Computed values

Compound; Symmetry; Case; Functional; Remark; Result
gaseous Mo(CO)3(CNMe); -; name: tricarbonyl(methyl isocyanide)molybdenum; ωB97M-V//ωB97X-D3(BJ); -; "ΔE for cation relaxation from the neutral equilibrium structure -0.32 eV; negative-ion energy change on relaxing from the neutral's geometry -0.26 eV"
gaseous W(PF3)3; -; name: tris(trifluorophosphine)tungsten; ωB97M-V without VV10//ωB97X-D3(BJ); -; electric dipole moment 6.15 D
gaseous XeF; -; name: xenon monofluoride; CCSD(T)//ωB97X-D3(BJ); not checked against measurements; "vertical IE 11.52 eV; adiabatic ionisation potential (AIP) 10.26 eV; VEA 3.09 eV; adiabatic EA (anion relaxes to weakly associated fragments) 3.49 eV; VDE of the anion (dissociated into weakly bound fragments) 3.57 eV"
gas-phase dissociation GeMe2I2 → GeMeI2 + CH3; -; -; ωB97M-V//ωB97X-D3(BJ); not checked against measurements; BDE(0 K) 3.19 eV
single Sb atom on suspended single-layer 1H-MoTe₂ with one V_Te in the top face; -; -; rev-vdW-DF2 on r2SCAN+rVV10 geometries; the same calculation in r2SCAN+rVV10 missed its lab check; "Eb at the lowest-energy site, relative to the free atom (positive = bound) 4.10 eV; ETS (through-sheet penetration, free atom = 0) 1.27 eV; most favorable site energy, adatom on the perfect sheet as reference -3.52 eV; saddle-point energy for permeation through the sheet, relative to an adatom on the pristine sheet 1.84 eV"
dication [VCl(H₂O)₅]²⁺ in water; -; octahedral, triplet; B3LYP-D4/C-PCM with no outer waters; -; "r(V–Cl) 2.290 angstrom; distance from V to the nearest coordinated water oxygen 1.999 angstrom; longest V–O(aqua) distance 2.106 angstrom"
non-crystalline Al₂O₃ with 7.2 surface OH groups per square nanometer; -; "reaction [C2H3O2]* + Ru(EtCp)2 → EtCp* + [C2H3O2]Ru(EtCp)* (Ru(EtCp)2 = bis(ethylcyclopentadienyl)ruthenium) at a full inhibitor layer of acetic acid (bound by AcOH + OH* → C2H3O2* + H2O; 5.4 per nm²), 1.11 nm² cell"; rev-vdW-DF2//r2SCAN+rVV10; "not checked against measurements; crowded by its periodic images; from a constrained structure, not a true saddle; one patch of a glass that a learned potential made; the reference layer relaxed to a lower form; the slab has a lower form"; activation barrier from the adsorbed state 5.21 eV
diamond-cubic Ge; -; Crᵢ migration, path: the lowest for long-range travel, charge +1; r2SCAN meta-GGA; this method missed its lab check; "lowest eigenvalue of the saddle-point elastic dipole tensor relative to the orientation-averaged ground state (positive for lattice expansion) 0.9 eV; ΔP2 (ΔP1 ≤ ΔP2 ≤ ΔP3), principal values of the saddle-point elastic dipole minus the orientation-averaged ground-state dipole, positive = expansive 3.3 eV; max. principal value of the migration dipole tensor, transition state minus orientational average of the ground state (> 0 for expansion) 3.3 eV"
graphite(0001); -; one impact of a neutral 5 eV Ar atom, incident at 45° from the normal, on a line that passes 1.42 Å from C at the top and 0.43 Å from C at the top, slab at 0 K, depths below the host's highest atom, negative above it; r2SCAN molecular dynamics; one trajectory, not a mean; "nearest-neighbor distance dNN of the projectile at 98.8 fs 3.10 angstrom; nearest-neighbor distance dNN of the projectile at 117 fs 3.43 angstrom; nearest-neighbor distance dNN of the projectile at 135.2 fs 3.61 angstrom; nearest-neighbor distance dNN of the projectile at 153.3 fs 3.67 angstrom; nearest-neighbor distance dNN of the projectile at 171.5 fs 3.83 angstrom"
tetragonal P42/nmc ZrO₂ with Y substituting 12.5% of the cation sites and charge-compensating vacancies on 3.12% of the O sites; -; clamped to the polar phase's (111) plane at -2% biaxial strain, in its own lowest orientation, one quasi-random Zr28Y4O62 cell; r2SCAN meta-GGA; "not checked against measurements; the tetragonal cell is distorted, and is tetragonal only on average"; one third of the trace of the optical dielectric tensor 4.92
gas-phase cleavage of the parent ion MnO₂Cl⁺ into the fragment ion MnO₂⁺ and atomic Cl; -; -; ωB97M-V//ωB97X-D3(BJ); "not checked against measurements; the double hybrid and the other functionals disagree; spin-contaminated; a ground state's spin is unsure"; fragmentation energy at 0 K 2.22 eV
one He atom on free-standing pristine monolayer 1H-WS2; -; -; HSE06-D3(BJ) on r2SCAN+rVV10 geometries; r2SCAN+rVV10 missed its lab check on the few such cases measured; "ΔE_ads in the physisorption well (negative when bound) -0.015 eV; energy in the potential well inside the pore with respect to the isolated gas species 5.87 eV"
bare Pt(111) slab; -; "tricarbonyl(trimethylenemethane)ruthenium adsorbed on a full inhibitor layer of ethanol (bound by EtOH → C2H5O* + ½ H2; 4.2 per nm²), 1.67 nm² cell"; rev-vdW-DF2//r2SCAN+rVV10; "not checked against measurements; the reference layer relaxed to a lower form"; adsorption energy for molecular (undissociated) adsorption, negative if favorable -0.38 eV
gaseous Te(SiMe3); -; name: (trimethylsilyl)tellurium; ωB97X-D3(BJ); -; E_ZPE 3.050 eV
Σ17 (410)[001] symmetric tilt grain boundary in rock-salt ZrN; -; -; PBEsol + Landauer transport; "the same calculation in r2SCAN missed its lab check on pure metals' clean boundaries; its magnetic state is unsure"; "spin-up channel area-specific resistance 2.39 fΩ m²; spin-down specific resistance 2.39 fΩ m²"
low-density amorphous structure of InGaZnO₄ at 5.24 grams per cubic centimetre; -; "O vacancy (charge +1; the missing O was bonded to 2 In and 2 Zn; nearest metals In at 1.8 Å, In at 2.1 Å, Zn at 2.2 Å, Zn at 2.3 Å and Ga at 3.4 Å)"; LAK on r2SCAN geometries; "not checked against measurements; a learned potential made the glass; this form is never the stable one in HSE06"; "In, Ga and H hyperfine-induced ESR width (SD of the full spectrum about its centre) 339.3 mT; second-moment width √M2 of the full In, Ga and H ESR hyperfine envelope omitting the nucleus with the largest share of M2 14.0 mT; participation ratio P of the spin distribution (~170-atom cell, whole cell = 1) 0.042"
an extra Ge atom in amorphous Si3N4; -; charge 0, mean over cells' lowest sites; r2SCAN meta-GGA; "this method missed its lab check; a learned potential made the glass; the guest binds to a flaw of the glass in some cells"; d_min(Ge–X), X = any neighbouring atom 1.93 angstrom
the reaction SiI4* → SiI3* + I* on Si-terminated CoSi2(111); -; -; RPBE//rev-vdW-DF2; the reactant is unbound in this method, so this means little; reaction barrier measured from the adsorbed reactant 0.37 eV
beta-Si₃N₄; -; Ga incorporated on the Si sublattice, charge -1, no free-carrier scattering, 1e20 defects/cm³; PBEsol (partly with r2SCAN force constants) + T-matrix and Boltzmann transport; "the same calculation in r2SCAN missed its lab check on dopants that give free carriers; the defect's scattering is probably a little low; this method makes the pure crystal's conductivity far too high"; "⟨τph-def⁻¹⟩ at 2 THz 0.93 ns⁻¹; ⟨τph-def⁻¹⟩ at 3 THz 12 ns⁻¹; ⟨τph-def⁻¹⟩ at 4 THz 45 ns⁻¹; ⟨τph-def⁻¹⟩ at 6 THz 170 ns⁻¹; ⟨τph-def⁻¹⟩ at 8 THz 130 ns⁻¹; ⟨τph-def⁻¹⟩ at 12 THz 98 ns⁻¹"
CuInP2S6-type monolayer of CuInP2Se6; -; relaxed from a polar start, dipole pointing up; r2SCAN+rVV10; "not checked against measurements; another form is lower than the polar one"; "shortest In–Se bond length for 6-coordinate In 2.71 angstrom; d_max(In–Se) for 6-coordinated In 2.86 angstrom; Cu-Se distance (Cu with 3 neighbors) 2.34 Å"
hexamethyldisiloxane adsorbed on α-cristobalite SiO2(101) with 4.9 single silanols per nm²; -; coverage 0.61 per nm², intact; HSE06-D3//r2SCAN+rVV10; the same calculation in r2SCAN+rVV10 missed its lab check; adsorption energy E_ads (negative = exothermic) -0.94 eV
aqueous Hf-O scission with HF₂⁻ as the etching species (Hf(OH)₃-OHf(OH)₃ cluster for HfO₂); -; 1 further explicit water, etchant at 1 mol/L, a path on which the metal first binds the new group; LC-ωPBE-D3(BJ)/SMD//B3LYP-D4; "this method missed its lab check; the change with temperature is unreliable; the metal has fewer neighbors than in many solids, so may react far more easily than its film; the metal may hold too few waters; with so few waters the separated reactants lie too high, so the etchant seems too reactive; ωB97M-V's barriers on metals are below measured ones; forms with a further bridge, which can be much lower, were left out"; log10 of the per-bond transition state theory rate in s⁻¹ at 80 °C in 1 M etchant 3.5
amorphous InGaZnO_x (In/Ga/Zn molar ratio 10/1/1); -; "13 O atoms (those within 4 Å of the defect) at interstitial H (charge -1; as H on metal; nearest metals In at 1.8 Å, In at 2.1 Å, In at 2.9 Å, In at 2.9 Å and In at 3.2 Å)"; r2SCAN meta-GGA; "not checked against measurements; a learned potential made the glass; usually not the lowest form at this charge; without the cell's charged background, about 0.2 eV higher per unit of positive charge"; average defect-induced change in the initial-state O 1s binding energy of the same atoms 0.09 eV
the gas-phase reaction Se(iPr)2 → SeH(iPr) + propene; -; -; transition-state theory on ωB97M-V//PBE0-D3(BJ); not checked against measurements; "log10 of the first-order rate coefficient at the high-pressure limit, in s⁻¹, at 200 °C -14.0; log10 of the first-order rate coefficient at the high-pressure limit, in s⁻¹, at 300 °C -9.0; log10 of the first-order rate coefficient at the high-pressure limit, in s⁻¹, at 400 °C -5.5"
Zr5Ni4Al; P4/m; r2SCAN structure; DFT (PBEsol); -; average Fermi velocity 2.76 ×10⁵ m/s
electron-impact cracking of PtOCl gas to PtCl⁺ + O + 2e⁻; -; -; PBE0-D3(BJ)//ωB97X-D3(BJ); "not checked against measurements; a ground state's spin is unsure"; thermochemical reaction threshold ΔE(0 K) 13.42 eV
In substituted at the Ta position in non-crystalline Ta₂N; -; mean over sites; RPBE on r2SCAN geometries; "not checked against measurements; a learned potential made the glass; only 1 site gave a value; sites were chosen for an easy hop of the host's atom"; binding energy of the solute–V_Ta pair at neighbouring sites (positive = bound) 0.98 eV
gaseous BMeCl2; -; name: dichloro(methyl)borane; binary-encounter-Bethe (BEB) theory on Hartree-Fock orbitals with an ωB97M-V threshold; not checked against measurements; "total ionisation cross section σ_ion for 100 eV electrons 10.2 Å²; total ionisation cross section σ_ion for 200 eV electrons 7.94 Å²; total ionisation cross section σ_ion for 500 eV electrons 4.59 Å²; total ionisation cross section σ_ion for 1000 eV electrons 2.76 Å²"
otherwise passivated Si(001)-(2×1):H surface; -; "reaction Ga(C2H5)2* → GaH(C2H5)* + C2H4(g) (β-hydride elimination; the group's β H atom goes to the Ga atom that bore the alkyl) at the two atoms of one dimer (Si-Ga(C2H5)2 and Si-H), 2.36 nm² cell"; RPBE//r2SCAN+rVV10; not checked against measurements; energy of the separated products relative to the initial state 0.84 eV
amorphous InGaZnO_x (In/Ga/Zn molar ratio 1/3/6); -; "O atom (bonded to 2 In and 2 Zn; 2.76 Å from the defect) at an O vacancy holding one H (charge -1; as H on metal; the missing O was bonded to 1 In and 2 Zn; nearest metals Zn at 1.8 Å, In at 2.1 Å, Zn at 2.8 Å, Zn at 2.8 Å and Zn at 3.0 Å)"; r2SCAN meta-GGA; "such values missed their lab check; a learned potential made the glass; it may ionize in a larger cell; metals trap two of the electrons, and in HSE06 such forms are almost never as stable as charge +1"; "C_Q(¹⁷O) -2.11 MHz; electric-field-gradient (EFG) asymmetry η 0.75"
Hf₀.₇₅Zr₀.₂₅O₂:Sr (3.12 cat%) in the monoclinic P21/c phase with compensating V_O on 1.56% of sites; -; stress-free, one quasi-random Hf23Zr8SrO63 cell; r2SCAN meta-GGA; not checked against measurements; one third of the trace of the optical dielectric tensor 4.57
the gas-phase ion-pair formation e⁻ + OtBu → tBu⁺ + O⁻ + e⁻; -; parent molecule: tert-butoxyl radical; r2SCAN-D4//ωB97X-D3(BJ); not checked against measurements; thermochemical reaction threshold ΔE(0 K) 9.19 eV